| Crystal | Space group | System | Theory | Remark | Surface energy σ [J m-2] |
|---|---|---|---|---|---|
| BaPtZn | P63/mmc | (11-20) surface, 6.6 Å film | optPBE-vdW | doubtful: it includes the strain energy of another functional's geometry | 0.77 |
| CaHgBr2(11-20) surface | R-3m | thickness t = 18.7 Å | rev-vdW-DF2 | doubtful: it includes the strain energy of another functional's geometry | 0.36 |